Computed values

| crystal | theory | remark | Ir-C distance in the transition state (breaking bond) [Å] | magnitude of the transition state's imaginary frequency (rigid slab) [cm-1] | net Bader charge on the adsorbate in the transition state [e] | zero-point correction to the forward barrier [eV] |
|---|---|---|---|---|---|---|
| the reaction Ir(CF3C(O)CC(CF3)O)(CO)2* → Ir(CO)2* + CF3C(O)CC(CF3)O* on Ir(111) | rev-vdW-DF2 | the barrier may be far too high, as the path may not begin at the reactant's lowest pose | 2.72 | 77 | -0.84 | -0.01 |